We ran DFT (PBEsol) on randomly located hydrogen interstitial defects (H_i) in tungsten silicide (WSi2) (I4/mmm) (concentration of 3.2 per 100 host sites) and found that its typical nearest-neighbour H–H separation is 4.22 angstrom, its typical interatomic distance from hydrogen to the closest tungsten atom is 1.85 angstrom, its typical interatomic distance from hydrogen to the closest silicon atom is 1.80 angstrom, its typical nearest-neighbour W–W separation is 3.21 angstrom, its typical interatomic distance from tungsten to the closest silicon atom is 2.58 angstrom and its typical nearest-neighbour Si–Si separation is 2.58 angstrom. When a B atom occupying a N lattice site (B_N) in orthorhombic Ta3N5 (4c Wyckoff site, 4 Ta neighbors at an average of 2.14 Å, chemical potentials referenced to the elemental phases (Δμi = 0)) is calculated with rev-vdW-DF2 with HSE06 band edges (remark: a lower state may be missing; an unsure finite-size correction; not checked against measurements), the formation energy with the Fermi level at midgap is 0.67 eV and the energetically most favorable charge state, Fermi level halfway between VBM and CBM is 6 e. We ran transition-state theory on rev-vdW-DF2//r2SCAN+rVV10 (no better than guessing on published processes) on the initial uptake of tricarbonyl(1,3-cyclohexadiene)ruthenium after the inhibitor acetic acid (100 Pa; a layer with a one-molecule gap in each cell wherever it stays, which leaves SiOCH with none) on bare Ru(0001) versus methylated amorphous SiO2 (a model of SiOCH), with 2.8 Si-CH3 and 1.4 OH per nm² (precursor at 10 Pa) (remark: this method missed its lab check on sticking probabilities; first steps on ideal surfaces, not a film's selectivity; one patch of a glass that a learned potential made; the limits are for a further step that takes 1 s or no time; the slab may have a lower form; this approach missed its lab check on selectivity; uptake on Ru(0001) is rough) and found that its lower bound on the uptake rate on Ru(0001) relative to that on SiOCH at 150 °C, as log10 is -10.4, its lower bound on the uptake rate on Ru(0001) relative to that on SiOCH at 250 °C, as log10 is -8.7, its lower bound on the uptake rate on Ru(0001) relative to that on SiOCH at 350 °C, as log10 is -7.5, its upper limit of log10(R_Ru(0001)/R_SiOCH) for uptake at 150 °C is -7.9, its upper limit of log10(R_Ru(0001)/R_SiOCH) for uptake at 250 °C is -6.9 and its upper limit of log10(R_Ru(0001)/R_SiOCH) for uptake at 350 °C is -6.1. When polar orthorhombic (Pca21) ZrO2 ((011) film at -1% biaxial strain, single domain, axis 1 the long one and 3 along the polarization as counted from fluorite) is calculated with DFT (r2SCAN) (remark: not checked against measurements), the C11 is 395 GPa, the C22 is 404 GPa, the C33 is 389 GPa, the C23 is 134 GPa, the C13 is 119 GPa and the C12 is 157 GPa. We ran DFT (r2SCAN) on a Ga atom (bonded to 4 O; 3.45 Å from the defect) at interstitial H (charge -1; as H on metal; nearest metals Ga at 1.6 Å, In at 2.9 Å, Zn at 2.9 Å, In at 3.1 Å and Zn at 3.1 Å) in reduced-density amorphous InGaZnO4 (ρ = 4.75 g cm⁻³) (remark: such values missed their lab check; a learned potential made the glass; the structure isn't a minimum in HSE06; usually not the lowest form at this charge; includes a lasting rearrangement of the glass) and found that its C_Q(⁷¹Ga) is -23.0 MHz and its EFG tensor asymmetry is 0.29. We ran r2SCAN-D4/SMD//B3LYP-D4 on the aqueous cleavage of the Si-N bond of Si(OH)3-NH2 (a cluster model of silicon nitride) by water (no further explicit waters, etchant at 1 mol/L, associative path) (remark: this method missed its lab check; the change with temperature is unreliable; ωB97M-V's Si-N barriers are far below those from measured etch rates) and found that its log10(k_Eyring/s⁻¹) per bond at 80 °C in pure water is 0.7 and its log10(k_Eyring/s⁻¹) per bond at 160 °C in pure water is 2.1. When a C atom (in C5H9O2; bonded to 3 H and C; one of 3 alike) of reacted tBuCOOH (split into C5H9O2 (on Si) and H (on O)) on dried amorphous SiO2, with strained, exposed Si and 1.4 free OH per nm² (coverage 0.69 per nm²) is calculated with HSE06 ΔSCF on r2SCAN+rVV10 geometries (remark: not checked against measurements; one small patch, and a learned potential made the glass; the surface is metastable, as it has a lower form; other products may be lower), the core-level C 1s binding-energy shift (relative to C bonded to 3 H and C in gaseous tBuCOOH) is 0.03 eV. We ran DFT (LDA) on monoclinic Hf0.5Zr0.5O2, space group P21/c, doped with magnesium (3.12% of cation sites) and containing 1.56% compensating oxygen vacancies (εxx = εyy = 0% referred to the polar phase's (001) plane, this phase's own lowest-energy orientation, one SQS realization, Zr16Hf15MgO63) (remark: not checked against measurements) and found that its relative energy (polar Pca2_1 film = 0) is -37.0 meV per formula unit. When interstitial Fe next to interstitial H in diamond cubic Si (Fd-3m) (charge 0, spin 3/2, about Cs symmetry, nucleus: Fe with 9 Si at 2.39 to 2.88 Å, part of the defect and with the most spin) is calculated with hybrid DFT (HSE06), the atomic spin population (Voronoi partitioning) is 2.777 electrons, the integrated s spin density inside the atomic PAW sphere is 0.017 electrons, the p-projected spin magnetization within the atom's PAW sphere is 0.018 electrons and the d-orbital spin population in the atom's PAW sphere is 2.704 electrons. We ran ωB97X-D3(BJ) on gaseous Ir(NO)⁺ (doublet, cation of: nitrosyliridium) and found that its Ir Hirshfeld charge is 0.65 e, its Hirshfeld charge on the nitrosyl ligand is 0.35 e, its unpaired spin population on iridium from Hirshfeld analysis is 1.21 and its Hirshfeld spin population on the nitrosyl ligand is -0.21. When Ti on Ga's site in alpha-Ga2O3 (R-3c) is calculated with hybrid DFT (HSE06), the nearest-neighbour distance dNN of Ti (neighbour: O), charge +1 is 1.86 angstrom, the displacement of Ti from the lattice site in charge state +1 is 0.00 angstrom, the nearest-neighbour distance dNN of Ti (neighbour: O), charge 0 is 1.94 angstrom and the displacement of Ti from the lattice site in charge state 0 is 0.05 angstrom. When an In atom (neighbours O at 2.03, 2.09, 2.13 and 2.24 Å; nearest metal In at 2.90 Å; 2.02 Å from the defect) at an O vacancy holding one H (charge 0; as H on metal; the missing O was bonded to 2 In and 1 Ga; nearest metals In at 2.0 Å, In at 2.1 Å, In at 3.4 Å, In at 3.5 Å and In at 3.7 Å) in indium gallium oxide (amorphous, 3 In per 1 Ga) is calculated with DFT (r2SCAN) (remark: not checked against measurements; a learned potential made the glass; this method's Ga and In couplings were 30 to 70% too small in two measured radicals; the isotropic part lacks core polarization; this form is never the stable one in HSE06), the A_iso(¹¹⁵In) is 1443 MHz, the principal value of A(¹¹⁵In) with the smallest magnitude is 1376 MHz, the intermediate-magnitude principal value of the ¹¹⁵In hyperfine tensor is 1384 MHz and the largest-magnitude principal value of the ¹¹⁵In hyperfine tensor is 1569 MHz.